DFT results

Zr2Sn in P4/nmm | PBEsol | bulk modulus: 111 GPa
tetragonal Pb<sub>4</sub>Ga<sub>4</sub>GeS<sub>12</sub> in P-42<sub>1</sub>c, No. 114, +3.6% (001) biaxial strain | PET-OMAD-S (machine-learned potential) | lowest optical phonon at the zone centre (negative if imaginary): 17.47 cm⁻¹
orthorhombic PbCd<sub>2</sub>SnTe<sub>4</sub> in Pmmm, No. 47 | HSE06 | density of states within about 0.2 eV of the Fermi level: 0.130 states/eV per atom
pyrite TiO<sub>2</sub> | PBEsol+U | hole mass (harmonic mean over directions): 0.826 m_e [experimental value: TiO2 (anatase, I41/amd): hole mass = 0.8 m_e]
Cu2MnSiS3Se in Cm, at 5 GPa | rSCAN | largest spin moment on one atom: 4.315 μB
trigonal NbSnS<sub>2</sub>Se<sub>2</sub> in P-3m1, No. 164, +0.5% (0001) biaxial strain | rev-vdW-DF2 | theoretical band gap: 0.00 eV
rhombohedral Ta<sub>2</sub>Nb<sub>2</sub>VC<sub>5</sub> in R3m, No. 160, +1.5% (0001) biaxial strain | r2SCAN | strain normal to the (0001) plane: -1.084 %
orthorhombic NaBa<sub>2</sub>Sr<sub>2</sub>B<sub>3</sub>N<sub>6</sub> in Fmmm, No. 69 | r2SCAN | theoretical smallest direct gap: 3.040 eV